DFT results

We ran PBE0-D3(BJ) on the gas-phase reaction Si(NMe2)3(NEt2) → Si(NMe2)3 + NEt2 and found that its length of the Si-N bond to the dissociating ligand before dissociation is 1.725 Å, its Wiberg-Mayer bond order to the leaving group (total) is 0.82, its relaxed force constant of the bond that breaks is 406 N/m, its QTAIM charge of the leaving ligand in the reactant is -0.78 e and its D_e (frozen fragment geometries) is 426 kJ/mol.

When the gas-phase reaction Si(NHMe)(NMe2)3 → Si(NMe2)3 + NHMe is calculated with PBE0-D3(BJ), the length of the Si-N bond to the dissociating ligand before dissociation is 1.715 Å, the Wiberg-Mayer bond order to the leaving group (total) is 0.83, the relaxed force constant of the bond that breaks is 422 N/m, the QTAIM charge of the leaving ligand in the reactant is -0.79 e and the D_e (frozen fragment geometries) is 439 kJ/mol.

We ran PBE0-D3(BJ) on the gas-phase reaction SiCl3(NCO) → SiCl3 + NCO and found that its length of the Si-N bond to the dissociating ligand before dissociation is 1.680 Å, its Wiberg-Mayer bond order to the leaving group (total) is 0.78, its relaxed force constant of the bond that breaks is 408 N/m, its QTAIM charge of the leaving ligand in the reactant is -0.81 e and its D_e (frozen fragment geometries) is 493 kJ/mol.

We ran PBE0-D3(BJ) on the gas-phase reaction SiF3(NC4H8) → SiF3 + NC4H8 (NC4H8: pyrrolidino) and found that its length of the Si-N bond to the dissociating ligand before dissociation is 1.667 Å, its Wiberg-Mayer bond order to the leaving group (total) is 0.90, its relaxed force constant of the bond that breaks is 532 N/m, its QTAIM charge of the leaving ligand in the reactant is -0.74 e and its D_e (frozen fragment geometries) is 447 kJ/mol.

We ran PBE0-D3(BJ) on the gas-phase reaction Si(NMe2)(OiPr)3 → Si(OiPr)3 + NMe2 and found that its length of the Si-N bond to the dissociating ligand before dissociation is 1.703 Å, its Wiberg-Mayer bond order to the leaving group (total) is 0.83, its relaxed force constant of the bond that breaks is 448 N/m, its QTAIM charge of the leaving ligand in the reactant is -0.78 e and its D_e (frozen fragment geometries) is 428 kJ/mol.